## ordered PbZr0.5Ti0.5O3 (space group Amm2), (010) face, slab thickness = 4.0 Å
DFT (PBE) results
mean nearest-neighbor separation: 1.983 Å
separation of the film's two opposite outermost atomic planes: 3.629 Å
shortest interatomic contact: 1.767 Å

## ordered GaP0.2As0.8 (space group Cm), neutral Ga vacancy (site 4 of 5), pure-element reservoirs, 30-atom supercell
DFT (r2SCAN) results
remark: doubtful: it includes the strain energy of another functional's geometry
defect formation energy: 3.71 eV

## TiZrHfSe6 (space group Cm), 2D sheet, 2 ML
PBE+D3(BJ) results
mean nearest-neighbor separation: 2.611 Å
thickness between the outermost atoms: 9.276 Å
average spacing between adjacent layers: 6.020 Å

## rock salt CdO, (001) face, slab thickness = 11.9 Å
PBE+D3 results
remark: doubtful: it includes the strain energy of another functional's geometry
specific surface energy: 0.86 J m⁻²
expt.: CdO (Fm-3m): mean surface energy = 0.5 J/m² (rough surface enthalpy from heat of dissolution of powder, heat of solution calorimetry)